First-principles data

Crystal, Symmetry, Case, Functional, Remark, Result
B1 Ca1 La1 O4, "Pnma, no. 62", -, HSE, -, optical dielectric constant 3.04; refractive index 1.74; birefringence δ 0.026; below-gap reflectance 0.073; electronic dipole polarizability 9.73 Å³ per formula unit
Er1 F1 O3 Se1, "P2_1/c, no. 14", at 600 K, r²SCAN, -, cubic-to-harmonic force ratio in percent at classical thermal displacements 21; 100 × τ_4ph⁻¹/τ_total⁻¹ for heat-carrying modes 12; percentage of κ_lat carried by phonon coherences 26
Cd4 S1 Te3, "Pmn2_1, no. 31", -, r²SCAN+rVV10, without LO-TO splitting, highest optical phonon frequency at Γ 265 cm^-1
In1 Nb1 O4, "Pnc2, no. 30", at 600 K, r²SCAN, -, lattice thermal conductivity along the a axis 5.1 W/mK; b-direction phonon thermal conductivity k_ph 4.6 W/mK; κ_lat (c axis) 3.4 W/mK